Computed values

Crystal  Symmetry  Method  Remark  Mixing enthalpy with respect to P6422 SiO2 and P6422 GeO2 [meV/atom]
Si2GeO6  C222, #21  DFT (PBE)  doubtful: the cell and its end members may not have kept one structure  4.112